Simulation summary

SiO2(101) (α-cristobalite, single SiOH: 4.9 nm⁻²), surface O atom (bonded to H and Si, and to Hf of the adsorbate; level with the adsorbate-free surface's top heavy atom) beside the adsorbed product of the step O-Hf(NEtMe)3* + MeNH2 → O-Hf(NHMe)(NEtMe)2* + HNEtMe (earlier: Hf(NEtMe)4 binds at O-H and loses NEtMe as HNEtMe), at a coverage of 0.61/nm²
functional: r2SCAN+rVV10
remark: the product may have lower forms
bond length O-H: 0.97 Å
bond length O-Si: 1.65 Å
bond length O-Hf (to the adsorbate): 2.51 Å

amorphous Al2O3 bearing 7.2 OH groups per square nanometer, surface O atom (bonded to H and 2 Al; donating an H bond to O; 2.5 Å below the adsorbate-free surface's top heavy atom) beside intact adsorbed BCl3, at a coverage of 0.90/nm²
functional: r2SCAN+rVV10
remark: one small patch, and a learned potential made the glass; the surface is metastable, as it has a lower form; a bond of the surface opens
bond length O-H: 1.00 Å
shortest bond length O-Al: 1.79 Å
longest bond length O-Al: 1.80 Å
hydrogen-bond length from H to its acceptor (donated to O): 1.74 Å

OH-terminated m-HfO2(-111) (terminal OH: 2.3 nm⁻², bridging OH: 2.3 nm⁻²), surface O atom (bonded to H and Hf, and to Si of the adsorbate; 0.3 Å above the adsorbate-free surface's top heavy atom) beside intact adsorbed SiCl4, at a coverage of 0.76/nm²
functional: r2SCAN+rVV10
remark: at best metastable, as a reacted form is lower
bond length O-H: 0.98 Å
bond length O-Hf: 2.32 Å
bond length O-Si (to the adsorbate): 1.70 Å

O(2×2)/Ru(0001) surface with hcp-site O at 1/4 ML coverage, O atom (bonded to H and C, and to Ru of the surface; donating an H bond to O) of intact adsorbed EtOH, at a coverage of 0.99/nm²
functional: r2SCAN+rVV10
bond length O-H: 0.97 Å
bond length O-C: 1.45 Å
bond length O-Ru (to the surface): 2.21 Å
hydrogen-bond length from H to its acceptor (donated to O): 2.20 Å
height above the adsorbate-free surface's top heavy atom: 1.0 Å